DFT results

crystal, symmetry, case, functional, remark, result
bixbyite In2O3, Ia-3, "Mg on In's site next to Si on In's site, charge +1, spin 1/2, on the In site with 6 O at a mean 2.18 Å and the In site with 6 O at a mean 2.19 Å, about C1 symmetry, nucleus: In with 6 O at 2.13 to 2.34 Å, 2.13 Å from the atom with the most spin", DD-PBE0 on HSE06 geometries, "a lower, rearranged state exists", indium-115 quadrupole coupling constant eQV_zz/h 74.1 MHz; N↑ − N↓ in the atom's Voronoi cell -0.009 electrons
InGaZnO4, P2/m, "Mg on Zn's site next to W on In's site, Ga and Zn ordered in rows, charge +2, spin 1/2, on the In site with 6 O at a mean 2.19 Å, about C1 symmetry, nucleus: In with 6 O at 2.13 to 2.31 Å, 3.33 Å from the atom with the most spin", DFT-HSE06, sensitive to the k-mesh, indium-115 quadrupole coupling constant eQV_zz/h 155 MHz; nuclear quadrupole coupling asymmetry η 0.77; N↑ − N↓ in the atom's Voronoi cell 0.002 electrons; s-orbital spin population in the atom's PAW sphere 0.001 electrons